Compound	Symmetry	Theory	Electronic band gap at the HSE06 level [eV]
FeScRu2O8	P2/c, #13	DFT-HSE06	2.24
BiSb2Br2	C2/m, #12	DFT-HSE06	0.35